When Tb on Cu's site in Cu2ZrTe3 (C2/m) (site 4i at 0.05 0 0.15, in the growth that favours it most) is calculated with r2SCAN+rVV10 with HSE06 band edges (remark: further charges may be stable), the formation energy with the Fermi level at midgap is 2.48 eV.